Computed values

| formula | space group | method | absorptive part ε2 of the interband dielectric function averaged from 800 to 2500 nm |
|---|---|---|---|
| Hf2Rh2Y | I4/mmm, no. 139 | r²SCAN | 29 |